Computed values

Formula & Symmetry & System & Method & Remark & Work function Φ [eV] \\
\hline
Pt2Sn & I4/mmm & (100) face, 9.8 Å film & DFT-PBEsol & - & 4.88 \\
Ba3CrN3 & P63/m & (0001) face, 8.1 Å film & WC & - & 1.37 \\
Sc7Ge2Te2 & Imm2 & (010) face, 6.9 Å film & r2SCAN+rVV10 & - & 4.00 \\
RuAsSe & P21/c & (001) face, 11.3 Å film & DFT (LDA) & doubtful & 5.12 \\
VS2 & Cmce & 2D sheet, 3 layers & rev-vdW-DF2 & - & 6.21 \\
LaTiNi2Ge2 & P-3m1 & (11-20) face, 4.1 Å film & TASK & - & 3.31 \\
IrPd2Sn4 & R-3m & (10-11) face, 10.8 Å film & DFT-PBEsol & - & 4.32 \\
SrAgZnSi2 & I-4m2 & (100) face, 4.3 Å film & DFT-HSE06 & - & 3.48 \\